{"formula": "wurtzite GaN", "case": "defect pair of a F-on-N substitution and a Mn-on-Ga substitution, charge -1, spin 5/2, about C1 symmetry, nucleus: Mn with 3 N at 2.04 to 2.09 Å and 1 F at 2.09 Å, part of the defect and with the most spin", "xc": "DD-PBE0 on HSE06 geometries", "remark": "transition-metal guests' couplings missed their lab check; the orbital term is left out, and may be large", "isotropic hyperfine constant a of ⁵⁵Mn [MHz]": -87.0, "dipolar part T of the ⁵⁵Mn hyperfine interaction (A∥ = a_iso + 2T) [MHz]": -2.97}